Computed values

Task: estimate the r2SCAN result for Ca2PtGaO6 (space group P21/c, #14).
Answer: centroid of the Ca-projected phonon DOS 216 cm⁻¹, centroid of the Pt-projected phonon DOS 201 cm⁻¹, centroid of the Ga-projected phonon DOS 213 cm⁻¹ and centroid of the O-projected phonon DOS 422 cm⁻¹

Task: estimate the r2SCAN result for ZnBeSe2 (space group I-42d, #122).
Answer: centroid of the Zn-projected phonon DOS 152 cm⁻¹, centroid of the Be-projected phonon DOS 456 cm⁻¹ and centroid of the Se-projected phonon DOS 167 cm⁻¹

Task: estimate the r2SCAN result for MgHgSi2As4 (space group I-4, #82).
Answer: centroid of the Mg-projected phonon DOS 244 cm⁻¹, centroid of the Hg-projected phonon DOS 62 cm⁻¹, centroid of the Si-projected phonon DOS 333 cm⁻¹ and centroid of the As-projected phonon DOS 172 cm⁻¹

Task: estimate the r2SCAN result for CuWO4 (copper(II) tungstate) (space group P-1, #2).
Answer: centroid of the Cu-projected phonon DOS 212 cm⁻¹, centroid of the W-projected phonon DOS 197 cm⁻¹ and centroid of the O-projected phonon DOS 471 cm⁻¹

Task: estimate the r2SCAN result for NiZr6Cl15 (space group Im-3m).
Answer: phonon band centre 177 cm⁻¹, TD derived from the average phonon frequency 339 K, largest phonon DOS gap 22 cm⁻¹, vibrational zero-point energy 32.8 meV per atom and isochoric specific heat capacity (298 K) 0.449 J/(g K)

Task: estimate the r2SCAN result for InNbO4 (indium niobate) (space group Pnc2, #30).
Answer: centroid of the In-projected phonon DOS 171 cm⁻¹, centroid of the Nb-projected phonon DOS 256 cm⁻¹ and centroid of the O-projected phonon DOS 440 cm⁻¹

Task: estimate the r2SCAN+U result for Y3Fe2Al3O12 garnet.
Answer: centroid of the Y-projected phonon DOS 186 cm⁻¹, centroid of the Fe-projected phonon DOS 257 cm⁻¹, centroid of the Al-projected phonon DOS 475 cm⁻¹ and centroid of the O-projected phonon DOS 461 cm⁻¹

Task: estimate the r2SCAN+U result for Y2NiPdO6 (space group P21/c, #14).
Answer: centroid of the Y-projected phonon DOS 180 cm⁻¹, centroid of the Ni-projected phonon DOS 232 cm⁻¹, centroid of the Pd-projected phonon DOS 266 cm⁻¹ and centroid of the O-projected phonon DOS 429 cm⁻¹

Q: What does r2SCAN+U give for perovskite erbium manganite?
A: The centroid of the Er-projected phonon DOS is 131 cm⁻¹, the centroid of the Mn-projected phonon DOS is 294 cm⁻¹ and the centroid of the O-projected phonon DOS is 424 cm⁻¹.

Task: estimate the r2SCAN result for ZnH2C4O4 (space group C2/c, #15).
Answer: centroid of the Zn-projected phonon DOS 180 cm⁻¹, centroid of the H-projected phonon DOS 1660 cm⁻¹, centroid of the C-projected phonon DOS 899 cm⁻¹ and centroid of the O-projected phonon DOS 514 cm⁻¹

Q: What does r2SCAN give for Ag2MgSiSe3S (space group Cm, #8)?
A: The centroid of the Ag-projected phonon DOS is 71 cm⁻¹, the centroid of the Mg-projected phonon DOS is 228 cm⁻¹, the centroid of the Si-projected phonon DOS is 359 cm⁻¹, the centroid of the Se-projected phonon DOS is 147 cm⁻¹ and the centroid of the S-projected phonon DOS is 255 cm⁻¹.

Task: estimate the r2SCAN result for Bi2MgTiO6 (bismuth magnesium titanate) (space group P1, #1).
Answer: centroid of the Bi-projected phonon DOS 99 cm⁻¹, centroid of the Mg-projected phonon DOS 347 cm⁻¹, centroid of the Ti-projected phonon DOS 344 cm⁻¹ and centroid of the O-projected phonon DOS 400 cm⁻¹

Q: What does r2SCAN give for CsHSeO4 (caesium hydrogen selenate) (space group P21/c, #14)?
A: The centroid of the Cs-projected phonon DOS is 57 cm⁻¹, the centroid of the H-projected phonon DOS is 1594 cm⁻¹, the centroid of the Se-projected phonon DOS is 315 cm⁻¹ and the centroid of the O-projected phonon DOS is 422 cm⁻¹.

Task: estimate the r2SCAN result for BaAg2O4 (space group I41/a).
Answer: centroid of the Ag-projected phonon DOS 197 cm⁻¹, centroid of the Ba-projected phonon DOS 103 cm⁻¹ and centroid of the O-projected phonon DOS 408 cm⁻¹

Q: What does r2SCAN give for Ba2Zn2As2O (space group C2/m, #12)?
A: The centroid of the Ba-projected phonon DOS is 86 cm⁻¹, the centroid of the Zn-projected phonon DOS is 144 cm⁻¹, the centroid of the As-projected phonon DOS is 145 cm⁻¹ and the centroid of the O-projected phonon DOS is 276 cm⁻¹.

Q: What does r2SCAN+rVV10 give for CaSn(H2PO2)6 (space group R-3, #148)?
A: The centroid of the Ca-projected phonon DOS is 220 cm⁻¹, the centroid of the Sn-projected phonon DOS is 201 cm⁻¹, the centroid of the H-projected phonon DOS is 1402 cm⁻¹, the centroid of the P-projected phonon DOS is 491 cm⁻¹ and the centroid of the O-projected phonon DOS is 463 cm⁻¹.

Task: estimate the r2SCAN result for Pt2AlCrO8 (space group Immm).
Answer: phonon band centre 437 cm⁻¹, TD derived from the average phonon frequency 837 K, largest phonon DOS gap 7 cm⁻¹, vibrational zero-point energy 81.2 meV per atom and isochoric specific heat capacity (298 K) 0.346 J/(g K)

Q: What does r2SCAN give for Ag2MgF8 (space group P21/c, #14)?
A: The centroid of the Ag-projected phonon DOS is 201 cm⁻¹, the centroid of the Mg-projected phonon DOS is 317 cm⁻¹ and the centroid of the F-projected phonon DOS is 302 cm⁻¹.

Q: What does r2SCAN give for NaCaSiO3(OH) (space group P21, #4)?
A: The centroid of the Na-projected phonon DOS is 182 cm⁻¹, the centroid of the Ca-projected phonon DOS is 228 cm⁻¹, the centroid of the H-projected phonon DOS is 1584 cm⁻¹, the centroid of the Si-projected phonon DOS is 580 cm⁻¹ and the centroid of the O-projected phonon DOS is 462 cm⁻¹.

Task: estimate the r2SCAN result for Sm2SiO4Se (space group Pbcm).
Answer: centroid of the Sm-projected phonon DOS 129 cm⁻¹, centroid of the Si-projected phonon DOS 587 cm⁻¹, centroid of the O-projected phonon DOS 485 cm⁻¹ and centroid of the Se-projected phonon DOS 132 cm⁻¹

Q: What does r2SCAN give for EuFe2P2 (space group I4/mmm, #139)?
A: The centroid of the Eu-projected phonon DOS is 86 cm⁻¹, the centroid of the Fe-projected phonon DOS is 219 cm⁻¹ and the centroid of the P-projected phonon DOS is 280 cm⁻¹.

Q: What does r2SCAN+rVV10 give for Ba2HfS4 (space group I4/mmm, #139)?
A: The centroid of the Ba-projected phonon DOS is 76 cm⁻¹, the centroid of the Hf-projected phonon DOS is 121 cm⁻¹ and the centroid of the S-projected phonon DOS is 207 cm⁻¹.

Q: What does r2SCAN give for Y3O2F5 (space group Pnma, #62)?
A: The centroid of the Y-projected phonon DOS is 202 cm⁻¹, the centroid of the O-projected phonon DOS is 442 cm⁻¹ and the centroid of the F-projected phonon DOS is 276 cm⁻¹.

Q: What does r2SCAN give for SrGaIrO5 (space group C2/c, #15)?
A: The centroid of the Sr-projected phonon DOS is 140 cm⁻¹, the centroid of the Ga-projected phonon DOS is 245 cm⁻¹, the centroid of the Ir-projected phonon DOS is 198 cm⁻¹ and the centroid of the O-projected phonon DOS is 455 cm⁻¹.